Calculated properties

Q: What does DFT-PBE give for a (1 0 0) slab of PtPdGeSi in Pmn21 (thickness t = 7.2 Å)?
A: The specific surface energy is 1.23 J/m^2.

Q: What does DFT (LDA) give for a (11-20) slab of InAl2P3 in P3m1 (thickness t = 4.0 Å) (remark: doubtful: it includes the strain energy of another functional's geometry)?
A: The specific surface energy is 0.78 J/m^2.

Task: estimate the DFT-PBEsol result for a (1 1 0) slab of Nb2Mo3 in I4/mmm (thickness t = 4.5 Å).
Answer: specific surface energy 2.88 J/m^2

Q: What does DFT-PBEsol give for a (1 1 1) slab of AuCu3-type YSn3 (thickness t = 10.7 Å)?
A: The specific surface energy is 0.51 J/m^2.